DFT results

PET-OMat-S (machine-learned potential) run on AlGa4N6Sc (P3m1, No. 156), neutral nitrogen vacancy defect (site 4 of 6), 36-atom cell, chemical potentials of the pure elements finished: defect formation energy = 3.05 eV